With PBEsol on r2SCAN geometries, we obtain for Pt on Ti's site in TiB2 (space group P6/mmm) (rich limits set by the pure elements or spontaneous vacancies, ignoring other compounds) (remark: not checked against measurements; may not be converged with the cell's size) a solution energy (Ti-rich, Pt from bulk Pt) of 5.92 eV and a solution energy (B-rich, Pt from bulk Pt) of 2.53 eV.
With PBEsol ΔSCF on HSE06 geometries, we obtain for an O atom (bonded to 2 Si at 1.61 to 1.64 Å with an angle of 149°; 2.4 Å from the defect's centre; 0.4 Å into the amorphous SiO2 from the interface) at interstitial H (charge +1; 0.6 Å into the Si from the interface) in a stack of SiO2 film on the Si(110) substrate (remark: atoms' shifts narrowly missed their lab check; one small model of the interface) a core-level O 1s binding-energy shift (relative to the same atom without the defect) of 0.68 eV, an initial-state part of the O 1s shift (relative to the same atom without the defect) of 0.73 eV and a final-state (screening) part of the O 1s shift (relative to the same atom without the defect) of -0.05 eV.